Computed values

Calculations on Al4As3P (space group P-43m) with LDA (remark: doubtful: it includes the strain energy of another functional's geometry) yield a ΔH_mix relative to AlAs (F-43m) and AlP (F-43m) of 4.849 meV atom⁻¹. Calculations on Al4AsP3 (space group P-43m) with WC (remark: doubtful: it includes the strain energy of another functional's geometry) yield a ΔH_mix relative to AlAs (F-43m) and AlP (F-43m) of 6.838 meV atom⁻¹. With rev-vdW-DF2, we obtain for Al2AsP (space group P-4m2) a ΔH_mix relative to AlAs (F-43m) and AlP (F-43m) of 8.438 meV atom⁻¹.